DFT results

Mn on the Ti sublattice at the (113) twin in C54 TiSi2, solute density 2.79 per nm², axis labels chosen so that a < b < c | r2SCAN + Landauer transport (remark: this method missed its lab check on pure metals' clean boundaries; what a magnetic solute adds depends strongly on the functional; the functionals differ on the solute's moment; may not be converged) | AR_↑ 4.13 fΩ m² | specific resistance, ↓ spin channel only 3.57 fΩ m²
Mn substituting for Ni at the Σ5 (210)[001] symmetric tilt grain boundary in CsCl-type NiAl, 5.45 solute atoms per nm² | r2SCAN + Landauer transport (remark: this method missed its lab check on pure metals' clean boundaries; the solute changed the boundary's structure; what a magnetic solute adds depends strongly on the functional; may not be converged) | AR_↑ 1.59 fΩ m² | specific resistance, ↓ spin channel only 2.47 fΩ m²
substitutional Mn (Si site) at the (101) twin boundary of NiSi in the MnP structure, number of solute atoms per unit GB area = 0.99 nm⁻² | LDA + Landauer transport (remark: the same calculation in r2SCAN missed its lab check on pure metals' clean boundaries; a lower structure may exist; what a magnetic solute adds depends strongly on the functional; may not be converged) | AR_↑ 3.98 fΩ m² | specific resistance, ↓ spin channel only 4.09 fΩ m²
Mn substituting for Co at the Σ9 (221)[1-10] symmetric tilt grain boundary in fluorite CoSi2, 0.79 solute atoms per nm² | PBEsol + Landauer transport (remark: the same calculation in r2SCAN missed its lab check on pure metals' clean boundaries; a lower, rearranged form isn't counted; what a magnetic solute adds depends strongly on the functional; the functionals differ on the solute's moment; may not be converged; its magnetic state is unsure) | AR_↑ 3.44 fΩ m² | specific resistance, ↓ spin channel only 3.33 fΩ m²